Simulation summary

ordered Cd0.25Zn0.75SiAs2 (space group P-4) by r²SCANh => magnetic moment per atom 0.00 μB/atom